DFT results

Q: What does PBEsol+DMFT give for an aluminum dopant on a manganese site in Heusler GaMnCo2 (1 out of 8)?
A: The largest lasting moment of a d shell in the paramagnet is 3.250 μB and the largest instantaneous moment of a d shell is 3.471 μB.

Q: What does GGA-PBEsol give for the (100) surface of AgIn2Sn2 (I4mm) (13.0 Å film)?
A: The mean distance to the nearest neighbour is 2.983 Å, the distance between the film's outermost nuclei is 11.77 Å and the shortest distance between two atoms is 2.797 Å.

Q: What does HSE12 give for the (10-11) surface of corundum-type vanadium sesquioxide (R-3c, rhombohedral) (4.0 Å thin film)?
A: The largest spin moment on one atom is 1.445 μB.

Q: What does r2SCAN meta-GGA give for the (100) surface of BaSr2Pd2 (Cmc21) (8.9 Å film)?
A: The surface energy is 0.61 J/m².

Q: What does rev-vdW-DF2 give for VMoW2Se8 (Pmm2, orthorhombic)?
A: The density of states within about 0.4 eV of the Fermi level is 0.373 states/eV per atom.

Task: estimate the r2SCAN meta-GGA result for the (10-10) surface of MnCr2 (P-3m1, trigonal) (10.2 Å thin film).
Answer: work function 4.28 eV

Task: estimate the r2SCAN meta-GGA result for ScTaN2 (P63/mmc).
Answer: formation energy -1.89 eV per atom

Q: What does GGA-PBEsol give for a neutral lead vacancy (site 3 of 3) in Pb5Se3Te2 (Immm, orthorhombic) (relative to the pure elements, supercell of 30 atoms)?
A: The formation energy is 1.92 eV.

Task: estimate the r2SCAN meta-GGA result for the (001) surface of TlO4Br (Pnma, orthorhombic) (3.8 Å thin film).
Answer: surface energy 0.15 J/m²

Q: What does GAM give for SnCa3Sr3Si2 (P-62c, hexagonal)?
A: The energy of mixing from SrCaSn and SrCaSi in the P-62m structure is 13.08 meV/atom.

Task: estimate the optPBE-vdW result for Sb substituting for Sn (site 2 of 2) in Sn2PtS3Se3 (P3m1) (1 in 8).
Answer: substitution energy 0.79 eV

Task: estimate the BEEF-vdW result for a (101) film of Pt4Ag (about 10 Å thick ({531} on the underlying cubic axes), with Rh for the outermost Pt).
Answer: density of states within about 0.2 eV of the Fermi level 1.473 states/eV per atom and spin polarisation near the Fermi level -2.61 %

Task: estimate the GGA-PBEsol result for an arsenic dopant on an antimony site (site 4 of 5) in Al3Ga3PSb5 (Pmm2, orthorhombic) (1 out of 10).
Answer: substitution energy -0.44 eV

Task: estimate the DFT-LDA result for the (101) surface of YGeS (P4/nmm, tetragonal) (10.3 Å thin film).
Answer: work function 4.54 eV

Q: What does r2SCAN meta-GGA give for HfSc3N4 (Cmmm, orthorhombic)?
A: The volume is 11.4 Å³ per atom.

Task: estimate the HSEsol result for the (001) surface of AgBS2 (C2/c, monoclinic) (6.9 Å thin film).
Answer: ionization energy 6.79 eV

Task: estimate the HSE06 hybrid DFT result for Pb2RbCsBr6 (P4/mmm, tetragonal).
Answer: hole mass (harmonic mean over directions) 0.172 m_e and energy of mixing from CsPbBr3 and RbPbBr3 in the Pm-3m structure -0.029 meV/atom

Q: What does GGA-PBEsol give for the (111) surface of Cs2UBr6 (cesium hexabromouranate(IV)) (Fm-3m, cubic) (6.4 Å thin film) (remark: doubtful)?
A: The density of states within about 0.2 eV of the Fermi level is 1.119 states/eV per atom and the spin polarisation near the Fermi level is 100 %.

Experiment gives bulk Ga2O3 (β, C2/m) an optical gap of 4.55 eV (single crystal, (010) face, UV transmission).
Q: What does HSEsol give for the (010) surface of Ga2O3 (Pbcn) (10.0 Å film)?
A: The calculated band gap is 2.64 eV.

Q: What does r²SCAN+D4 give for the (10-10) surface of wurtzite boron phosphide (8.3 Å thin film)?
A: The ionization energy is 5.30 eV.

Task: estimate the HSE12 result for the (110) surface of D03 WTa3 (9.2 Å thin film).
Answer: density of states within about 0.2 eV of the Fermi level 0.754 states/eV per atom

Q: What does r2SCAN meta-GGA give for the (10-10) surface of Sn2Pd4YMg (R-3m, rhombohedral) (6.7 Å thin film)?
A: The surface energy is 1.25 J/m².

Task: estimate the DFT-LDA result for a 2D sheet of GeP (germanium phosphide) (P-3m1, trigonal) (number of layers: 2).
Answer: ionization energy 4.89 eV

Task: estimate the HSEsol result for a neutral yttrium vacancy (site 1 of 2) in AlInY2N4 (Pm, monoclinic) (supercell size: 32 atoms).
Answer: calculated gap between filled and empty levels 0.802 eV, net spin moment of the cell 3 μB and largest spin moment on one atom 0.529 μB

Task: estimate the GGA-PBEsol result for VKF2Cl2 (P4/mmm, tetragonal).
Answer: magnetic moment 0.33 μB per atom

Q: What does HSE12s give for the (11-20) surface of Sc2YS3 (P-3m1, trigonal) (3.7 Å thin film)?
A: The calculated band gap is 0.00 eV.

Task: estimate the GGA-PBEsol result for LaFe (R-3m).
Answer: density of states within about 0.2 eV of the Fermi level 1.041 states/eV per atom, mean Fermi velocity 2.564 10⁵ m/s, spin polarisation near the Fermi level 2.00 %, shear modulus (Hill average) 8.82 GPa, Young's modulus (Hill average) 24.03 GPa and elastic constant C11 95.03 GPa

Q: What does DFT-LDA give for an arsenic dopant on a selenium site (6-fold site) in Sb2SeTe2 (P-1, triclinic) (1 out of 6)?
A: The substitution energy is 0.92 eV.

Task: estimate the vdW-DF3-opt2 result for the (100) surface of Ni2CoVSi5 (Imm2, orthorhombic) (5.7 Å thin film) (remark: doubtful: it includes the strain energy of another functional's geometry).
Answer: surface energy 1.94 J/m²

Task: estimate the MACE-MPA-0 (machine-learned potential) result for Nb5MoSn2 (P-4m2).
Answer: formation energy -0.19 eV per atom

Task: estimate the r²SCAN+rVV10 result for the (110) surface of Ga2CoRu (Fm-3m, cubic) (4.1 Å thin film).
Answer: density of states within about 0.2 eV of the Fermi level 0.573 states/eV per atom, spin polarisation near the Fermi level -31.00 % and largest spin moment on one atom 1.836 μB

Q: What does HSE06 hybrid DFT give for a neutral tellurium vacancy in Mn3Cs2Te4 (Ibam, orthorhombic) (supercell size: 36 atoms) (remark: not the ground state)?
A: The calculated widest gap near the Fermi level is 1.586 eV, the calculated gap between filled and empty levels is 1.586 eV, the net spin moment of the cell is 60 μB and the largest spin moment on one atom is 4.728 μB.